low-density amorphous InGaZnO4 (4.75 g/cm³), O atom (neighbours Ga at 1.86 Å (which has 4 O), Zn at 1.99 Å (4 O), In at 2.34 Å (6 O), In at 2.44 Å (5 O); 2.9 Å from the defect) at an O vacancy holding one H (charge -1; as H on metal; the missing O was bonded to 2 In and 1 Zn; nearest metals Zn at 1.8 Å, In at 2.3 Å, In at 2.3 Å, Ga at 3.2 Å and Ga at 3.7 Å); r2SCAN (remark: not checked against measurements; a learned potential made the glass; metals trap two of the electrons, and in HSE06 such forms are almost never as stable as charge +1; without the cell's charged background, about 0.2 eV higher per unit of positive charge; with the core hole its sign may differ); initial-state O 1s binding-energy shift (relative to its element's mean in the defect-free film): -0.48 eV; initial-state O 1s binding-energy shift (relative to the same atom without the defect): -0.34 eV
amorphous In-Ga-Zn oxide (In:Ga:Zn = 4:2:3), O atom (bonded to 3 In and 1 Zn; 3.00 Å from the defect) at an O vacancy (charge +2; the missing O was bonded to 2 In and 1 Ga; nearest metals In at 2.3 Å, In at 2.3 Å, Ga at 2.4 Å, Zn at 2.6 Å and Zn at 3.4 Å); r2SCAN (remark: not checked against measurements; a learned potential made the glass; without the cell's charged background, about 0.2 eV higher per unit of positive charge; with the core hole its sign may differ); initial-state O 1s binding-energy shift (relative to its element's mean in the defect-free film): -0.01 eV; initial-state O 1s binding-energy shift (relative to the same atom without the defect): 0.29 eV